Simulation summary

formula	symmetry	theory	calculated bandgap [eV]
Rb₆Fe₂O₅	Cm	DFT-r2SCAN	1.80